CCSD(T)//ωB97X-D3(BJ) run on gas-phase silylation reaction MoO₂I₂ + SiHCl₃ → MoO₂(SiCl₃)I + HI (remark: not checked against measurements; its basis overbinds saddles with such heavy atoms, so the barrier is probably too low) finished: 298 K activation enthalpy for the singlet channel measured from the separated-reactant asymptote = 164.3 kJ/mol
ωB97M-V//ωB97X-D3(BJ) run on gas-phase protolysis of bis(ethylene)(cyclopentadienyl)rhodium(I) with HBr to Rh(C₂H₄)₂Br + CpH (remark: this method missed its lab check on activation energies) finished: 298 K activation enthalpy for the singlet channel measured from the separated-reactant asymptote = 81.1 kJ/mol
r2SCAN-D4//ωB97X-D3(BJ) run on gas-phase MoO₂F₂ + (CH₃)₂NNH₂ ⟶ MoO₂(CH₃N(CH₃)NH)F + HF (remark: the same calculation in ωB97M-V missed its lab check on activation energies; the saddle lies below the separated products) finished: 298 K activation enthalpy for the singlet channel measured from the separated-reactant asymptote = -10.4 kJ/mol
PBE0-D3(BJ)//ωB97X-D3(BJ) run on gas-phase reaction Hf(CH3)2Cp2 + Si(NH2)4 → Hf(CH3)2(NH2)Cp + Si(NH2)3(cyclo[CHCHCHCHCH]), second reactant: a molecular model of an amino group; surface modeled: silicon nitride (remark: not checked against measurements; the saddle lies below the separated products; another of the model's groups binds in the highest saddle, which may lie too low; a lower saddle may exist) finished: 298 K activation enthalpy for the singlet channel measured from the separated-reactant asymptote = 127.6 kJ/mol
ωB97M-V//ωB97X-D3(BJ) run on abstraction reaction Sn(CH₃)₄ + Cl → Sn(CH₂)(CH₃)₃ + HCl in the gas phase (remark: this method missed its lab check on activation energies; the saddle lies below the separated products) finished: activation enthalpy at 298 K relative to the separated reactants on the doublet surface = -15.2 kJ/mol
ωB97M-V//ωB97X-D3(BJ) run on oxygen atom transfer between IrCl(CO)₃ and N₂O to give IrOCl(CO)₃ and N₂ in the gas phase (remark: this method missed its lab check on activation energies; part of the path wasn't followed, so the barrier may be higher; a far lower saddle may exist) finished: 298 K activation enthalpy for the singlet channel measured from the separated-reactant asymptote = 192.2 kJ/mol
PBE0-D3(BJ)//ωB97X-D3(BJ) run on gas-phase protonolysis SiH₃N(CH₃)₂ + CH₃SH → SiH₂(N(CH₃)₂)(SCH₃) + H₂ (remark: the same calculation in ωB97M-V missed its lab check on activation energies) finished: 298 K activation enthalpy for the singlet channel measured from the separated-reactant asymptote = 134.3 kJ/mol
PW6B95-D3(BJ)//ωB97X-D3(BJ) run on gas-phase ligand exchange between SiF₂(CH₂CH₃)₂ and Zn(C₂H₅)₂ to form SiF(CH₂CH₃)₃ and Zn(C₂H₅)F (remark: not checked against measurements) finished: 298 K activation enthalpy for the singlet channel measured from the separated-reactant asymptote = 98.3 kJ/mol
PBE0-D3(BJ)//ωB97X-D3(BJ) run on gas-phase ligand exchange Ni(dmap)2 + SiH(CH3)3 → NiH(dmap) + Si(CH3)3(OCH(CH2N(CH3)2)(CH3)), dmap: 1-dimethylamino-2-propoxide (remark: not checked against measurements) finished: 298 K activation enthalpy for the singlet channel measured from the separated-reactant asymptote = 69.8 kJ/mol
r2SCAN-D4//ωB97X-D3(BJ) run on gas-phase ligand exchange between MoI₄ and SiCl₄ to form MoClI₃ and SiCl₃I (remark: not checked against measurements) finished: ΔH‡(298 K) relative to separated reactants on the triplet surface = 111.7 kJ/mol
PW6B95-D3(BJ)//ωB97X-D3(BJ) run on gas-phase protonolysis WOF₄ + HN(CH₃)₂ → WO(N(CH₃)₂)F₃ + HF (remark: the same calculation in ωB97M-V missed its lab check on activation energies) finished: 298 K activation enthalpy for the singlet channel measured from the separated-reactant asymptote = 21.6 kJ/mol
PW6B95-D3(BJ)//ωB97X-D3(BJ) run on vapor-phase conversion of Mo(C₆H₆)(CO)₂ into Mo(C₂H₅)(C₆H₆)I(CO)₂ via CH₃CH₂I oxidative addition (remark: the same calculation in ωB97M-V missed its lab check on activation energies; backside and radical paths weren't searched) finished: 298 K activation enthalpy for the singlet channel measured from the separated-reactant asymptote = 8.0 kJ/mol
r2SCAN-D4//ωB97X-D3(BJ) run on gas-phase silylation reaction SnCl₂ + SiHCl₃ → Sn(SiCl₃)Cl + HCl (remark: not checked against measurements; the saddle lies below the separated products) finished: 298 K activation enthalpy for the singlet channel measured from the separated-reactant asymptote = 113.0 kJ/mol
PW6B95-D3(BJ)//ωB97X-D3(BJ) run on the gas-phase protolysis Hf(N(CH3)2)3Cp + N2H4 → Hf(N(CH3)2)2(NH2NH)Cp + HN(CH3)2 (remark: the same calculation in ωB97M-V missed its lab check on activation energies) finished: 298 K activation enthalpy for the singlet channel measured from the separated-reactant asymptote = 12.1 kJ/mol
r2SCAN-D4//ωB97X-D3(BJ) run on gas-phase oxidative addition Ir(EtCp)(CO) + HCl → IrH(EtCp)Cl(CO) (remark: the same calculation in ωB97M-V missed its lab check on activation energies; strong spin-orbit coupling is left out) finished: ΔH‡(298 K) relative to separated reactants on the triplet surface = -6.8 kJ/mol
PBE0-D3(BJ)//ωB97X-D3(BJ) run on gas-phase formation of SiHCl₂OCH₂CH₃ and HCl from SiHCl₃ and CH₃CH₂OH by protonolysis (remark: the same calculation in ωB97M-V missed its lab check on activation energies; part of the path wasn't followed, so the barrier may be higher) finished: 298 K activation enthalpy for the singlet channel measured from the separated-reactant asymptote = 37.2 kJ/mol
PW6B95-D3(BJ)//ωB97X-D3(BJ) run on gas-phase ligand exchange between WO(C₂H₅)F₃ and Zn(C₂H₅)₂ to form WO(C₂H₅)₂F₂ and Zn(C₂H₅)F (remark: not checked against measurements; the saddle lies below the separated products) finished: 298 K activation enthalpy for the singlet channel measured from the separated-reactant asymptote = -9.6 kJ/mol
CCSD(T)//ωB97X-D3(BJ) run on gas-phase formation of WOF₂I₂ and HF from WOF₃I and HI by protonolysis (remark: the same calculation in ωB97M-V missed its lab check on activation energies; its basis overbinds saddles with such heavy atoms, so the barrier is probably too low) finished: 298 K activation enthalpy for the singlet channel measured from the separated-reactant asymptote = 42.7 kJ/mol
r2SCAN-D4//ωB97X-D3(BJ) run on gas-phase formation of Hf(CH₃S)Cl₃ and HCl from HfCl₄ and CH₃SH by protonolysis (remark: the same calculation in ωB97M-V missed its lab check on activation energies; the saddle lies below the separated products) finished: 298 K activation enthalpy for the singlet channel measured from the separated-reactant asymptote = 45.5 kJ/mol
PBE0-D3(BJ)//ωB97X-D3(BJ) run on homogeneous gas reaction CoCl₂ + SiCl₃ → CoCl + SiCl₄ (abstraction route) (remark: the same calculation in ωB97M-V missed its lab check on activation energies; the saddle lies below the separated products) finished: ΔH‡(298 K) relative to separated reactants on the triplet surface = -111.5 kJ/mol
ωB97M-V//ωB97X-D3(BJ) run on addition reaction VOCl₃ + Si₂H₆ → V(SiH₃O)(SiH₃)Cl₃ in the gas phase (remark: not checked against measurements) finished: 298 K activation enthalpy for the singlet channel measured from the separated-reactant asymptote = 110.7 kJ/mol
ωB97M-V//ωB97X-D3(BJ) run on gas-phase ligand exchange between Pt(CH₃)₂(CO)₂ and AlH₃ to form PtH(CH₃)(CO)₂ and AlH₂(CH₃) (remark: not checked against measurements; a lower saddle may exist) finished: 298 K activation enthalpy for the singlet channel measured from the separated-reactant asymptote = -33.9 kJ/mol
ωB97M-V//ωB97X-D3(BJ) run on gas-phase protolysis Pt(CH3)2(cod) + H2O2 → Pt(CH3)(OOH)(cod) + CH4, cod: 1,5-cyclooctadiene (remark: this method missed its lab check on activation energies) finished: 298 K activation enthalpy for the singlet channel measured from the separated-reactant asymptote = 106.6 kJ/mol
CCSD(T)//ωB97X-D3(BJ) run on gas-phase formation of Hf(OH)₄ and HCl from Hf(OH)₃Cl and H₂O by protonolysis (remark: the same calculation in ωB97M-V missed its lab check on activation energies; the saddle lies below the separated products; its basis overbinds saddles with such heavy atoms, so the barrier is probably too low) finished: 298 K activation enthalpy for the singlet channel measured from the separated-reactant asymptote = 21.1 kJ/mol
ωB97M-V//ωB97X-D3(BJ) run on the gas-phase protolysis InF3 + CH3C(O)OH → In(CH3C(O)O)F2 + HF (remark: this method missed its lab check on activation energies; the saddle lies below the separated products) finished: 298 K activation enthalpy for the singlet channel measured from the separated-reactant asymptote = -98.2 kJ/mol
PW6B95-D3(BJ)//ωB97X-D3(BJ) run on gas-phase abstraction Si(CH3)3(N(CH3)2) + CF3 → Si(CH2)(CH3)2(N(CH3)2) + CHF3 (remark: the same calculation in ωB97M-V missed its lab check on activation energies) finished: activation enthalpy at 298 K relative to the separated reactants on the doublet surface = 27.1 kJ/mol
r2SCAN-D4//ωB97X-D3(BJ) run on abstraction Al(CH₃CH(CH₃)O)(CH₃)₂ + F → Al(CH₃C(CH₃)O)(CH₃)₂ + HF in the gas phase (remark: the same calculation in ωB97M-V missed its lab check on activation energies; the saddle lies below the separated products) finished: activation enthalpy at 298 K relative to the separated reactants on the doublet surface = -277.1 kJ/mol
PBE0-D3(BJ)//ωB97X-D3(BJ) run on abstraction reaction RhH(CO)₄ + Br → Rh(CO)₄ + HBr in the gas phase (remark: the same calculation in ωB97M-V missed its lab check on activation energies) finished: activation enthalpy at 298 K relative to the separated reactants on the doublet surface = -44.5 kJ/mol
r2SCAN-D4//ωB97X-D3(BJ) run on the gas-phase protolysis NbBr5 + CH3CH(CH3)OH → Nb(CH3CH(CH3)O)Br4 + HBr (remark: the same calculation in ωB97M-V missed its lab check on activation energies) finished: 298 K activation enthalpy for the singlet channel measured from the separated-reactant asymptote = -19.0 kJ/mol
PBE0-D3(BJ)//ωB97X-D3(BJ) run on the gas-phase protolysis Mo(CH3O)F5 + CH3OH → Mo(CH3O)2F4 + HF (remark: the same calculation in ωB97M-V missed its lab check on activation energies) finished: 298 K activation enthalpy for the singlet channel measured from the separated-reactant asymptote = 37.6 kJ/mol
r2SCAN-D4//ωB97X-D3(BJ) run on vapor-phase conversion of Co(CO)₂(NO) into CoHBr(CO)₂(NO) via HBr oxidative addition (remark: the same calculation in ωB97M-V missed its lab check on activation energies; spin-contaminated) finished: 298 K activation enthalpy for the singlet channel measured from the separated-reactant asymptote = -51.8 kJ/mol
ωB97M-V//ωB97X-D3(BJ) run on gas-phase formation of WO₂(CH₃O)₂ and HCl from WO₂(CH₃O)Cl and CH₃OH by protonolysis (remark: this method missed its lab check on activation energies) finished: 298 K activation enthalpy for the singlet channel measured from the separated-reactant asymptote = 17.6 kJ/mol